DFT results

WSSe, P$_{S}$ center in a sheet, site fraction 1/12
functional: GGA-PBEsol
substitutional energy: 2.0 eV

(111)-oriented L12 Pt$_{3}$Mn surface (Pm$\bar{3}$m), film thickness 11.3 Å
functional: GGA-PBEsol
remark: doubtful: it includes the strain energy of another functional's geometry
surface energy: 2.0 J/m²